Ge₂Si₂N₄SO (space group #8) / HSE06+D3(BJ) (remark: doubtful: it includes the strain energy of another functional's geometry) / alloy formation enthalpy from the Cm parent compounds GeSiN₂O and GeSiN₂S -59.57 meV/atom